Simulation summary

* C at the Σ5 (210)/[001] symmetric tilt GB in body-centred cubic Mo, 1 solute atom per 0.89 nm²: r²SCAN (remark: only its sign was checked against measurements) change in Griffith work of interfacial separation per solute atom (Rice-Wang, negative if embrittling), solute kept at the site where cleavage finds it 0.10 eV, work of separation with solute minus that without, per area (solute not moved to another surface site after cleavage) 0.02 J/m2